Computed values

Compound & Symmetry & System & Functional & Remark & Result \\
\hline
magnesium tetraphosphide & P2₁/c & - & PET-OMat-S (machine-learned potential) & - & E_form -0.33 eV per atom \\
Mn2Fe3Al4 & P-3m1 & - & PBEsol & - & average volume per atom 11.8 A^3/atom \\
RuIr & Cm & Au incorporated on the Ru sublattice (site 5 of 5), 1 in 15 & LDA & doubtful: it includes the strain energy of another functional's geometry & substitutional energy 1.53 eV \\
Sr2BaBN3 & P4/mmm & - & PBEsol & - & optical reflectance for 589 nm light 20.35 %; real refractive index (589 nm) 2.532; k at 589 nm 0.490; real refractive index (193 nm) 2.102; k at 193 nm 1.279 \\
HfTi2Si2 & P4/mbm & (101) surface, 7.5 Å film & HSE06 & - & computed energy band gap 0.00 eV \\
VIr₇ & Fm3̄m & neutral Ir vacancy (next to 10 Ir and 2 V), 32-atom cell & PBEsol & - & electronic density of states near the Fermi level (within about 0.4 eV) 0.860 states/eV per atom \\
Mg₂Pd₅PtB & I4mm & - & RPA@r2SCAN & - & E_form -0.62 eV per atom \\
Ti4GaC2As & P-6m2 & - & HSE06 & - & electronic density of states near the Fermi level (within about 0.4 eV) 0.370 states/eV per atom \\